{"compound": "HgZr2I2Br2", "space_group": "C2/m, no. 12", "method": "DFT (r2SCAN)", "average of the 8 shortest interatomic distances from the Zr site [Å]": 2.956}